r2SCAN run on cadmium gallium tin nitride (CdGa2SnN4) [Pmn2_1] finished: formation energy per atom = -0.23 eV per atom